Simulation summary

formula  symmetry  theory  result
ordered Cd₀.₅Zn₀.₅Te  P-4m2, tetragonal  r²SCAN+rVV10  linear thermal expansion coefficient αa at 300 K 7.9 ×10⁻⁶ K⁻¹; thermal expansion coefficient along the b axis at 300 K 7.9 ×10⁻⁶ K⁻¹; linear thermal expansion coefficient along the c axis at 300 K 5.3 ×10⁻⁶ K⁻¹
Sc4CoIn  Immm  r2SCAN  abs(CQ) for In 166 MHz; highest pure quadrupole resonance frequency of indium 27.4 MHz